First-principles data

DFT (PBEsol) run on ScY₃S₄ (Pm3̄m) finished: density of states within about 0.4 eV of the Fermi energy = 0.467 states/eV per atom, isotropic shear modulus μ (Hill approximation) = 48.84 GPa, E_VRH = 126.8 GPa, frequency of the highest optical mode at Γ in the computed cell = 319.0 cm⁻¹, E_mix (ref. YS and ScS, both Fm3̄m) = 26.95 meV atom⁻¹, VRH Poisson's ratio = 0.297
r2SCAN meta-GGA run on NiSc₂Mg₂ (Fmmm) finished: density of states within about 0.4 eV of the Fermi energy = 0.597 states/eV per atom, frequency of the highest optical mode at Γ in the computed cell = 271.8 cm⁻¹
LAK run on ordered WSnS₀.₅Se₃.₅ (P3m1) finished: density of states within about 0.4 eV of the Fermi energy = 0.128 states/eV per atom
DFT-LDA run on InZnY₁₀ (I4/mmm) finished: density of states within about 0.4 eV of the Fermi energy = 1.258 states/eV per atom, E_mix (ref. Y₅Zn and Y₅In, both P4/mmm) = 11.91 meV atom⁻¹
r2SCAN meta-GGA run on ScZr2N3 (C2/m) finished: density of states within about 0.4 eV of the Fermi energy = 0.270 states/eV per atom
r2SCAN+rVV10 run on Al₈Rh₃Ni (Pm3̄m) finished: density of states within about 0.4 eV of the Fermi energy = 0.431 states/eV per atom
r2SCAN+D3(BJ)-ATM run on Ga₂AgCuPt₄ (Cmmm) finished: density of states within about 0.4 eV of the Fermi energy = 0.238 states/eV per atom
DFT (PBEsol) run on ordered Ta₀.₅Nb₀.₅VAl (Imm2) finished: density of states within about 0.4 eV of the Fermi energy = 0.861 states/eV per atom, frequency of the highest optical mode at Γ in the computed cell = 519.5 cm⁻¹, E_mix (ref. TaVAl and NbVAl, both Imma) = 2.022 meV atom⁻¹
DFT (PBEsol) run on Sc₃Sb₂Te (Immm) (remark: doubtful: it relaxed to a cell whose proportions differ from the given one's by over 8%) finished: density of states within about 0.4 eV of the Fermi energy = 0.428 states/eV per atom
DFT-LDA run on PbAlCa₆O₂ (Fm3̄m) finished: density of states within about 0.4 eV of the Fermi energy = 0.534 states/eV per atom, isotropic shear modulus μ (Hill approximation) = 37.12 GPa, E_VRH = 91.82 GPa, frequency of the highest optical mode at Γ in the computed cell = 348.2 cm⁻¹, VRH Poisson's ratio = 0.237, longitudinal sound velocity vl (polycrystalline) = 5.231 km s⁻¹
r2SCAN meta-GGA run on PbO₂ (plumbic oxide) (Pnma) finished: density of states within about 0.4 eV of the Fermi energy = 0.540 states/eV per atom, total energy with respect to the Pnnm structure = 65.69 meV atom⁻¹
DFT (PBEsol) run on ordered Ti₂Mo₀.₅W₀.₅Al₃ (C2/m), +1.6% uniaxial deformation along [010] finished: density of states within about 0.4 eV of the Fermi energy = 0.596 states/eV per atom, strain energy Es = 1.713 meV atom⁻¹, axial stress under uniaxial loading (tensile positive) = 2.606 GPa
optB88-vdW run on ZrAgZn (P-6m2) finished: density of states within about 0.4 eV of the Fermi energy = 0.560 states/eV per atom
HSE06 hybrid DFT run on Fe₄Ca₂B₄ON (Cmmm) finished: density of states within about 0.4 eV of the Fermi energy = 0.256 states/eV per atom, spin polarization near the Fermi level = -26.98 %, largest atomic spin magnetic moment = 2.583 μB
r2SCAN meta-GGA run on TlInS (P3m1) (remark: doubtful) finished: density of states within about 0.4 eV of the Fermi energy = 0.182 states/eV per atom
HSE03 run on GaAu₃ (Pm3̄m) finished: density of states within about 0.4 eV of the Fermi energy = 0.311 states/eV per atom
r2SCAN meta-GGA run on Pt6SiGe3 (C2/m) finished: density of states within about 0.4 eV of the Fermi energy = 0.340 states/eV per atom, frequency of the highest optical mode at Γ in the computed cell = 266.0 cm⁻¹, E_mix (ref. Pt₃Ge₂ and Pt₃Si₂, both Cmcm) = 8.387 meV atom⁻¹
optPBE-vdW run on Rh3P2 (P-4m2) finished: density of states within about 0.4 eV of the Fermi energy = 0.603 states/eV per atom
HSE06 hybrid DFT run on EuNiZnAl2 (Fmm2) finished: density of states within about 0.4 eV of the Fermi energy = 0.523 states/eV per atom, spin polarization near the Fermi level = 4.47 %, largest atomic spin magnetic moment = 6.944 μB
HISS run on Cs4CuAu2Ag (Pmm2) finished: density of states within about 0.4 eV of the Fermi energy = 0.215 states/eV per atom, E_mix (ref. Cs₄Au₃Ag and Cs₄Cu₃Ag, both Pmm2) = -12.06 meV atom⁻¹
r2SCAN meta-GGA run on Ga₆InN₅As₂ (R3m) finished: density of states within about 0.4 eV of the Fermi energy = 0.103 states/eV per atom
DFT (PBEsol) run on ZrVC (I-42d) finished: density of states within about 0.4 eV of the Fermi energy = 0.632 states/eV per atom
DFT (PBEsol) run on PtPd₃Mg₄Ca₂ (Amm2) finished: density of states within about 0.4 eV of the Fermi energy = 0.364 states/eV per atom, isotropic shear modulus μ (Hill approximation) = 23.88 GPa, E_VRH = 64.23 GPa, frequency of the highest optical mode at Γ in the computed cell = 335.1 cm⁻¹, E_mix (ref. CaMg₂Pt₂ and CaMg₂Pd₂, both I4/mmm) = -0.902 meV atom⁻¹, VRH Poisson's ratio = 0.345
r2SCAN meta-GGA run on TiAsTe (C2/m) finished: density of states within about 0.4 eV of the Fermi energy = 0.225 states/eV per atom
vdW-DF-cx run on In₂AlPd₉ (Immm) finished: density of states within about 0.4 eV of the Fermi energy = 0.493 states/eV per atom
HSE06 hybrid DFT run on BiAu₄In₄Sb₃ (P4̄3m) (remark: doubtful) finished: density of states within about 0.4 eV of the Fermi energy = 0.486 states/eV per atom
HSE06 hybrid DFT run on ordered Ti₀.₇₅Hf₀.₂₅ (P6₃/mmc) finished: density of states within about 0.4 eV of the Fermi energy = 0.703 states/eV per atom, frequency of the highest optical mode at Γ in the computed cell = 256.2 cm⁻¹
DFT (PBEsol) run on PdNi₂O₄ (Cmmm) (remark: not the ground state) finished: density of states within about 0.4 eV of the Fermi energy = 0.464 states/eV per atom, spin polarization near the Fermi level = -23.07 %, isotropic shear modulus μ (Hill approximation) = 42.18 GPa, E_VRH = 112.1 GPa, frequency of the highest optical mode at Γ in the computed cell = 591.8 cm⁻¹, largest atomic spin magnetic moment = 1.320 μB
HISS run on Al₂RhCu (P4/mmm) finished: density of states within about 0.4 eV of the Fermi energy = 0.272 states/eV per atom, frequency of the highest optical mode at Γ in the computed cell = 332.8 cm⁻¹
r2SCAN meta-GGA run on CrAl2ScN (P4/mmm), on the lattice of CrFe2ScN finished: density of states within about 0.4 eV of the Fermi energy = 0.683 states/eV per atom, spin polarization near the Fermi level = -18.03 %, largest atomic spin magnetic moment = 2.251 μB
r2SCAN-L run on ZrLaGe (Fmmm) finished: density of states within about 0.4 eV of the Fermi energy = 1.266 states/eV per atom
DFT (PBEsol) run on Ga₇PBi₆ (I4̄m2) finished: density of states within about 0.4 eV of the Fermi energy = 0.135 states/eV per atom